Simulation summary

LDA gives BaSrZrRuO6 (Cm) (remark: doubtful) an energy of mixing from Ba2ZrRuO6 and Sr2ZrRuO6 in the C2/m structure of 4.086 meV/atom.